Calculated properties

When dimethylbis(methylcyclopentadienyl)hafnium adsorbed on a full inhibitor layer of (dimethylamino)trimethylsilane (bound by SiMe3(NMe2) + H* → SiC3H9* + C2H7N; 2.8 per nm²) on amorphous SiO2 surface bearing 4.1 OH groups per nm² (1.45 nm² of surface per supercell) is calculated with rev-vdW-DF2//r²SCAN+rVV10 (remark: not checked against measurements; one patch of a glass that a learned potential made; the slab has a lower form), the molecular ΔE_ads (negative for binding) is -0.59 eV.

When MoCl5 adsorbed on a full inhibitor layer of diethyl sulfide (bound by Et2S → C2H5S* + C2H5*; 2.7 per nm²) on clean tungsten (110) surface (1.48 nm² of surface per supercell) is calculated with rev-vdW-DF2//r²SCAN+rVV10 (remark: not checked against measurements; the inhibitors move aside, over an unknown barrier), the molecular ΔE_ads (negative for binding) is -3.50 eV.

We ran rev-vdW-DF2//r²SCAN+rVV10 on (cyclopentadienyl)tris(dimethylamido)hafnium adsorbed on a full inhibitor layer of pyrrole (bound by pyrrole → C4H4N* + ½ H2; 4.0 per nm²) on clean copper (111) surface (1.48 nm² of surface per supercell) (remark: not checked against measurements) and found that its molecular ΔE_ads (negative for binding) is -0.82 eV.

When acetone adsorbed on clean ruthenium (0001) surface (1.01 nm² of surface per supercell) is calculated with optB88-vdW//r²SCAN+rVV10 (remark: not checked against measurements), the molecular ΔE_ads (negative for binding) is -1.05 eV.